First-principles data

Compound; Symmetry; Case; Theory; Remark; Result
beta-Si3N4; -; pair made of a missing N atom and a substitutional Mg impurity at the Si site, charge -1, on the N site with 3 Si at 1.73 Å, atom: Mg with 3 N at 1.94 to 1.95 Å, part of the defect; PBEsol ΔSCF on r²SCAN geometries; "such values missed their lab check, which had only other elements; the frozen core may make Mg's shifts 10 to 20% too large"; Mg 2p core-level shift with respect to Mg_Si in the -2 charge state 1.42 eV
a-HfO2 with an OH site density of 6.7 sites/nm²; -; reaction O-H* + EtI → O-C2H5* + HI (EtI = iodoethane), surface cell area 1.19 nm²; r²SCAN+rVV10; "not checked against measurements; one patch of a glass that a learned potential made"; "final-state energy with products adsorbed, relative to reactants at infinite separation -0.16 eV; ΔE_rxn (separated reactants → separated products) 0.30 eV; reaction energy for desorption of the gaseous product 0.46 eV"
Si(001)-2×1 surface with a single subsurface P atom beneath the reactive site, otherwise clean; -; reaction Cl* + H* → HCl(g) (recombinative desorption) at neighbouring atoms of two dimers in one row (Si-Cl and Si-H), 2.36 nm² supercell; r²SCAN+rVV10; not checked against measurements; E_rxn to fully separated products 2.93 eV
amorphous InGaZnO4 of low density (5.24 g/cm³); -; "Zn atom (neighbours O at 1.94, 2.05 and 2.09 Å; H at 1.54 Å; nearest metal Ga at 2.70 Å; 1.54 Å from the defect) at an O vacancy holding one H (charge -1; as H on metal; the missing O was bonded to 2 In and 2 Zn; nearest metals In at 1.7 Å, Zn at 1.8 Å, In at 2.1 Å, Zn at 2.3 Å and Ga at 3.4 Å)"; DFT (r2SCAN); "such values missed their lab check; a learned potential made the glass; it may ionize in a larger cell; metals trap two of the electrons, and in HSE06 such forms are almost never as stable as charge +1; the sign means little, as η is near 1"; "C_Q (e²qQ/h) of ⁶⁷Zn 41.2 MHz; quadrupolar asymmetry 0.98"
alpha-quartz SiO2; -; substitutional Pd impurity at the Si site, net spin moment: 1 μB for charge +1, 2 μB for charge 0; HISS; "the spin is unsure; a lower state was found; such barriers missed their lab check, and real ones can be far lower"; Marcus barrier for hole capture in charge state 0 0.00 eV
fluorinated silica glass (SiOF) at 7 at.% F (simulated as Si36F8O68); -; one H2 molecule, deepest energy well in a single cell, centered 3.13 Å from the closest atom of the undisturbed matrix, with a closest contact of 2.97 Å between H and O; r²SCAN+rVV10; "not checked against measurements; the glass is a bond-switching model"; "ΔE_sol (free gas → dissolved state, negative if exothermic) -0.12 eV; zero-point energy correction to the solution energy 0.05 eV"
wurtzite-structure ZnO with 8.33% of its cation sites occupied by Ca; -; zero stress, single Zn44Ca4O48 SQS, homogeneous polarization switching via the nonpolar h-BN-like phase; DFT (LDA); not checked against measurements; "activation barrier for ferroelectric switching 104.5 meV per formula unit; total energy change on polarization reversal with the dopant configuration frozen 0.0 meV per formula unit; c-axis spontaneous polarization, half the polarization change on switching 83.7 μC/cm²"
zinc blende CdTe; -; substitutional Fe impurity at the Cd site; r²SCAN+rVV10; -; "iron Bader net charge at a total defect charge of +1 0.88 e; iron Bader net charge at a total defect charge of 0 0.79 e"
amorphous In-Ga-Zn oxide (In:Ga:Zn = 3:1:2); -; "In atom (bonded to 5 O; to 6 O without the defect; 2.58 Å from the defect) at an O vacancy (charge +2; the missing O was bonded to 1 In and 2 Zn; nearest metals Zn at 2.2 Å, In at 2.6 Å, Zn at 2.9 Å, Zn at 3.2 Å and In at 3.2 Å)"; DFT (r2SCAN); "not checked against measurements; a learned potential made the glass; without the cell's charged background, about 0.2 eV higher per unit of positive charge; with the core hole its sign may differ"; "In 1s binding energy shift in the initial-state approximation, relative to the In mean in the pristine film 0.35 eV; change in the atom's initial-state In 1s binding energy on introducing the defect 0.56 eV"
amorphous indium gallium oxide with an atomic In:Ga ratio of 1:1; -; "O atom (bonded to 3 In and 1 Ga; 3.31 Å from the defect) at interstitial H (charge -1; as H on metal; nearest metals In at 1.8 Å, Ga at 2.1 Å, In at 2.3 Å, Ga at 3.3 Å and In at 3.4 Å)"; DFT (r2SCAN); "not checked against measurements; a learned potential made the glass; usually not the lowest form at this charge; without the cell's charged background, about 0.2 eV higher per unit of positive charge; with the core hole its sign may differ"; "O 1s binding energy shift in the initial-state approximation, relative to the O mean in the pristine film -0.42 eV; change in the atom's initial-state O 1s binding energy on introducing the defect 0.01 eV"
isolated neutral Si–S atom pair; -; zero of energy at infinitely separated atoms, lowest electronic state obtained; scalar-relativistic MP2; "not checked against measurements; less sure, as one determinant describes the pair poorly"; energy relative to the separated atoms at R = 0.35 Å 1457.8 eV
dissociation of adsorbed TiBr2 into TiBr* and Br* on Si-terminated C54 TiSi2(111); -; -; RPBE//rev-vdW-DF2; -; E_a from the adsorbed reactant 0.28 eV
Pd2Al3; P-3m1; Al vacancy; DFT (r2SCAN); not checked against measurements; "ΔV_m (c axis) 5.0 Å^3; ν* (Vineyard), ∥ c 20 THz; absolute value of the imaginary vibrational frequency at the transition state for the jump along the c axis 4.2 THz"
ferroelectric LiTaO3; R3c; interstitial Zn; r²SCAN with HSE06 band edges; "a lower state may be missing; the guest may have taken a host atom's site"; "zero-phonon energy for hole capture at a centre of charge +1 4.95 eV; d_FC (hole capture, initial charge state +1) 0.65 eV; average phonon energy for hole capture in charge state +1 87 meV; lower bound on the Huang–Rhys factor S for hole capture in charge state +1 7.4; classical barrier for nonradiative hole capture in charge state +1 7.14 eV; emission linewidth at 300 K for hole capture by the +1 charge state 0.58 eV"
a single W adatom on bare RuAl(110); -; -; rev-vdW-DF2; the same calculation in r2SCAN+rVV10 missed its lab check on metal adatoms; energy change on adsorbing an isolated atom on the surface (negative if bound) -6.853 eV
gaseous SnCl2(thf); -; name: dichloro(tetrahydrofuran)tin; ωB97M-V//ωB97X-D3(BJ); -; "tin 5p content of the orbital containing the added electron in the fragmented negative ion 88 %; chlorine 3p content of the orbital containing the added electron in the fragmented negative ion 10 %; RMS radius of the excess-electron orbital in the fragmented anion 2.1 Å"
amorphous MoO3 with 4.1 OH per nm² (a model of molybdenum's native oxide), carrying the product of O-H* + MoO2Cl2 → O-MoO2Cl* + HCl; -; reaction MoO2Cl* + H2 → MoHO2* + HCl, 10 Pa gas pressure, 1.46 nm² cell; transition-state theory on r²SCAN+rVV10; "not checked against measurements; an approximate top, which may be no true saddle; one patch of a glass that a learned potential made; the precursor's own reaction is doubtful; with estimated vibrations"; "activation energy of the reaction from the adsorbed state, from the local Arrhenius slope at 250 °C 1.21 eV; log10 A (s⁻¹), reaction from the adsorbed state, 250 °C 9.4; log10 of the rate constant from the adsorbed state in s⁻¹ at 250 °C -2.3; log k_b (base 10, backward reaction, s⁻¹) at 250 °C 10.0; log10 of the reactive sticking coefficient at 250 °C -14.4"
BuPO3H2 adsorbed on hydroxylated monoclinic ZrO2(-111), with 4.5 bridging OH per nm²; -; adsorbed without dissociation, 0.75/nm²; RPBE-D3//r²SCAN+rVV10; "not checked against measurements; at best metastable, as a reacted form is lower in r2SCAN+rVV10"; electronic adsorption energy ΔE_ads, exothermic negative -1.91 eV
the Σ37 (750)[001] symmetric tilt grain boundary in bcc Mo; -; -; DFT (PBEsol); the same calculation in r2SCAN missed its lab check; grain boundary formation energy 1.691 J/m2
amorphous indium gallium oxide with an atomic In:Ga ratio of 3:1; -; "O atom (bonded to 4 In; 3.97 Å from the defect) at interstitial H (charge -1; as a hydroxyl; nearest metals In at 2.6 Å, In at 2.7 Å, In at 2.8 Å, In at 2.9 Å and In at 3.1 Å)"; DFT (r2SCAN); "not checked against measurements; a learned potential made the glass; it may ionize in a larger cell; metals trap two of the electrons, and in HSE06 such forms are almost never as stable as charge +1; without the cell's charged background, about 0.2 eV higher per unit of positive charge; with the core hole its sign may differ"; "O 1s binding energy shift in the initial-state approximation, relative to the O mean in the pristine film 0.10 eV; change in the atom's initial-state O 1s binding energy on introducing the defect 0.04 eV"
hexagonal La2O3; #164; oxygen divacancy, charge -2, spin 1, on the O site with 6 La at a mean 2.73 Å and the O site with 4 La at a mean 2.39 Å, about Cs symmetry, nucleus: La with 6 O at 2.41 to 3.05 Å, with the most spin; r²SCAN on HSE06 geometries; "hardly checked against measurements for such a metal; the orbital term is left out, and may be large; the isotropic part lacks core polarization"; "¹³⁹La isotropic hyperfine coupling constant 227 MHz; anisotropic HF constant b of ¹³⁹La (defined by A∥ = a + 2b) 9.45 MHz"
rock salt AlN with Be on 12.5% of the cation sites and compensating vacancies on 4.17% of the N sites; -; stress-free, one quasi-random Al42Be6N46 cell; DFT (LDA); the same calculation in r2SCAN+rVV10 missed its lab check; energy relative to the wurtzite phase 223.6 meV per formula unit
reaction Al(Me-amd)(CH3)2* → Al(Me-amd)(CH3)* + CH3* on Ru(0001); -; Me-amd: N,N'-dimethylacetamidinate; harmonic transition-state theory on optB88-vdW//rev-vdW-DF2; "the same calculation in rev-vdW-DF2 missed its lab check on barriers; a bond is so stretched that an adsorbate may be little more than its pieces"; "log₁₀ of the forward rate constant k_f (s⁻¹) at 200 °C 12.4; log₁₀ of the forward rate constant k_f (s⁻¹) at 300 °C 12.5; log₁₀ of the forward rate constant k_f (s⁻¹) at 400 °C 12.5"
germanium (100) surface, 2×1 dimer reconstruction, with one hydrogen atom on each dimer atom; -; SiH4 adsorbed, 10 Pa gas pressure, 1.28 nm² cell; transition-state theory on ωB97M-V//r²SCAN+rVV10; not checked against measurements; base-10 logarithm of the equilibrium fractional coverage of the intact adsorbate at 250 °C, without reactions -7.5
rutile GeO2; P42/mnm; Si on Ge's site, in its lowest form at each charge; hybrid DFT (HSE06); not checked against measurements; "V_rel (q = 0) -4.7 Å^3; slope of the defect formation energy versus biaxial strain in the (001) plane (tensile positive) for charge state 0 69 meV/%; strain derivative of the defect formation energy under uniaxial tension along [100], charge state 0 19 meV/%"
prereaction complex for the ligand exchange AlCl3(g) + Si2H6(g) → AlHCl2(g) + SiH3SiH2Cl(g); -; 2S+1 = 1; ωB97X-D3(BJ); -; "S − ΣS(free reactants) at 298 K, 1 bar -140.3 J/(mol K); Al–Si distance for the extra bond between the two reactants 3.02 Å; Al-Si MBO (additional reactant–reactant bond) 0.17; Hirshfeld group charge Q of the atoms originating from the first reactant -0.15 e"
gas-phase dissociative electron attachment e⁻ + AlMe2(NH3) → AlMe2⁻ + NH3; -; -; B2GP-PLYP-D3(BJ)//ωB97X-D3(BJ); not checked against measurements; thermodynamic energy threshold E_thr at 0 K 0.01 eV
gaseous CF3CH=CHCF3; -; name: (E)-1,1,1,4,4,4-hexafluoro-2-butene; binary-encounter-Bethe (BEB) theory on Hartree-Fock orbitals with an ωB97M-V threshold; not checked against measurements; "k_ion (Maxwellian electrons, k_BT = 2 eV) 4e-17 m³/s; k_ion (Maxwellian electrons, k_BT = 3 eV) 5e-16 m³/s; k_ion (Maxwellian electrons, k_BT = 5 eV) 5.2e-15 m³/s; k_ion (Maxwellian electrons, k_BT = 10 eV) 4.3e-14 m³/s"
the reaction CoH(PF2)(PF3)* → CoH(PF3)* + PF2* on Al/Co-terminated CoAl(110); -; -; rev-vdW-DF2; this method missed its lab check; E_a from the adsorbed reactant 0.81 eV
Si_3≡Si• defect near the interface of the HfO2/SiO2/Si(001) stack; -; 0.6 Å into the Si from interface 4, the lower (001) face of Si against SiO2, total charge 0, reaction: Si-H → bare Si + H on a nearby anion; DFT (r2SCAN); "one path at one site in one model; the products have a lower arrangement; only H's modes are counted; the same calculation in HSE06 missed its lab check"; "zero-point energy correction to the forward activation energy, with hydrogen 0.065 eV; change in forward barrier height due to zero-point energy, deuterated 0.046 eV; change in reverse barrier height due to zero-point energy, H case 0.005 eV; ΔZPE of the reverse barrier with deuterium 0.003 eV; zero-point energy contribution to ΔE of reaction, with hydrogen 0.060 eV; zero-point energy correction to the reaction energy, with deuterium 0.043 eV"
wurtzite AlN co-doped with Be (16.7% of cation sites) and Zr (16.7% of cation sites); -; zero external stress, random alloy modelled by one Al32Be8Zr8N48 SQS; DFT (LDA); -; c-axis longitudinal speed of sound under open-circuit conditions 8.82 km s⁻¹
gas-phase reaction PH2(NEtMe) → PH + HNEtMe; -; -; CCSD(T)//PBE0-D3(BJ); "not checked against measurements; the products need a change of spin"; single-step enthalpy barrier at 298 K 212.1 kJ mol⁻¹